Computed values

## Bi4Ti5 in I4/m
DFT (r2SCAN) results
formation energy: -0.26 eV/atom

## Ge2LaMg6 in P-3m1
RPBE results
remark: −0.48 eV on another face
adsorption energy of H by RPBE: -0.14 eV